Calculated properties

[r²SCAN + SOC] NbMnGe in P-62m, No. 189: orbital moment per Mn atom (M ∥ c) = 0.024 Bohr magnetons, Nb orbital moment for magnetization along [210] = -0.006 Bohr magnetons, Mn orbital moment for magnetization along [210] = 0.022 Bohr magnetons
[r²SCAN+rVV10] InBi4 in C2/m: incompressibility = 34 GPa
[r2SCAN meta-GGA] CaYAu2 in P4/mmm, No. 123: Au-site Vzz = -2.04 ×10²¹ V/m², η of the EFG at Au = 0.00, Au quadrupolar coupling magnitude = 27.0 MHz, highest Au NQR frequency = 13.5 MHz
[evGW0] wakefieldite (YVO4), single point on the r2SCAN geometry: theoretical VBM–CBM gap = 5.46 eV [measured: band gap 3.5 eV]